Simulation summary

BaPb₂Zn₃O₆ [C2, #5] by GGA-PBE → formation enthalpy -1.44 eV/atom
Sn4SiGe3O16 [Imm2] by LDA (remark: doubtful: it includes the strain energy of another functional's geometry) → formation enthalpy -1.96 eV/atom
RhCo₂ [P6̄m2, #187] by GGA-PBE → formation enthalpy 0.05 eV/atom
ordered Ge₁.₅Sn₁.₅N₄ [P6̄, #174] by PET-MAD-S 1.6 (machine-learned potential) → formation enthalpy 0.05 eV/atom
thallium chloride [Fm3̄m, #225] by GGA-PBEsol (remark: doubtful: it includes the strain energy of another functional's geometry) → formation enthalpy -0.94 eV/atom; vs measured: TlCl (Pm-3m): formation enthalpy = -204.9 kJ/mol (298 K)
LiAlSiGeO₆ [C2, #5] by SevenNet-0 (machine-learned potential) → formation enthalpy -2.47 eV/atom
CaHF [F-43m] by GGA-PBE (remark: doubtful: it includes the strain energy of another functional's geometry) → formation enthalpy -2.22 eV/atom
La₂OS₂ [Pnma, #62] by SevenNet-l3i5 (machine-learned potential) → formation enthalpy -2.69 eV/atom
TaNbN [P31m, #157] by LAK (remark: doubtful: it includes the strain energy of another functional's geometry) → formation enthalpy -0.99 eV/atom
VNbN₂ [P3m1, #156] by PET-OMat-S (machine-learned potential) → formation enthalpy -0.81 eV/atom
V₂TaAsS₆ [Cm, #8] by PBE+D3(BJ) → formation enthalpy -0.81 eV/atom
Pb₃ZrHfTiO₉ [Pm, #6] by optB86b-vdW (remark: doubtful: it includes the strain energy of another functional's geometry) → formation enthalpy -2.68 eV/atom
In₂SbI [P6₃mc, #186], sheet, 1L by r2SCAN+D3(BJ) → formation enthalpy -0.17 eV/atom
InGaNAs [P3m1] by LDA (remark: doubtful: it includes the strain energy of another functional's geometry) → formation enthalpy -0.20 eV/atom
Hf₂Zr₂WC₅ [R3̄m, #166] by r²SCAN (remark: doubtful: it includes the strain energy of another functional's geometry) → formation enthalpy -0.88 eV/atom
Ta₂CN [Imm2, #44] by PW91 (remark: doubtful: it includes the strain energy of another functional's geometry) → formation enthalpy -0.87 eV/atom
AgFeAs [P4/nmm, #129] by GGA-PBEsol → formation enthalpy -0.02 eV/atom
InGa₂P₃ [I4̄m2, #119] by LDA (remark: doubtful: it includes the strain energy of another functional's geometry) → formation enthalpy -0.32 eV/atom
ordered GaTe₀.₃₇₅Se₀.₁₂₅S₀.₅, sheet by WC → formation enthalpy -0.49 eV/atom
Ni5PtSi3 [Amm2] by AM05 (remark: doubtful: it relaxed to a cell whose proportions differ from the given one's by over 8%) → formation enthalpy -0.63 eV/atom
ordered Ga₀.₈Al₀.₂P₀.₈Sb₀.₂ [Cm, #8] by PBE+D3(BJ) (remark: doubtful: it includes the strain energy of another functional's geometry) → formation enthalpy -0.36 eV/atom
L12 TaIr3 [Pm-3m] by optB88-vdW (remark: doubtful: it includes the strain energy of another functional's geometry) → formation enthalpy -0.70 eV/atom
TiSn₂Se₆ [C2/m, #12], sheet, 1L by PBE+D3(BJ) → formation enthalpy -0.46 eV/atom
ordered Hf₀.₅Ti₀.₅Si₂ [Amm2, #38] by PET-OMat-S (machine-learned potential) → formation enthalpy -0.55 eV/atom